Formula	Case	Functional	Remark	Gain of s electrons in the atom's sphere (relative to the same atom without the defect)
a-InGaZnO₄ obtained at a quenching rate of 270 K ps⁻¹	In atom (with a share of the trapped electrons; neighbours O at 2.15, 2.20, 2.20 and 2.24 Å; nearest metal Zn at 2.83 Å; 1.75 Å from the defect) at an O vacancy (charge 0; the missing O was bonded to 1 In and 2 Zn; nearest metals Zn at 1.4 Å, In at 1.7 Å, Zn at 1.8 Å, In at 3.2 Å and Zn at 3.5 Å)	r2SCAN	a learned potential made the glass; the structure isn't a minimum in HSE06	0.08